Simulation summary

crystal; symmetry; functional; magnetic moment per atom [μ_B/atom]
Pb₃Ti₂O₇; Cmc2₁; r2SCAN+rVV10; 0.00